At the PET-OMAD-S (machine-learned potential) level, B2 AuSc shows an arithmetic mean of the Voigt and Reuss shear moduli of 39.21 GPa, a Hill-averaged Young's modulus of 105.0 GPa, a C11 of 142.0 GPa, a C12 of 91.41 GPa, a C44 of 52.60 GPa and a Poisson's ratio (Voigt–Reuss–Hill average) of 0.338. According to LDA, NbMo (space group Pm-3m) has a density of states within about 0.4 eV of the Fermi energy of 0.645 states/eV per atom, an arithmetic mean of the Voigt and Reuss shear moduli of 92.08 GPa, a Hill-averaged Young's modulus of 245.4 GPa, a highest Γ-point phonon frequency of the simulation cell of 262.0 cm^-1, a Poisson's ratio (Voigt–Reuss–Hill average) of 0.333 and a longitudinal wave speed cL in a polycrystal of 6.114 km s⁻¹.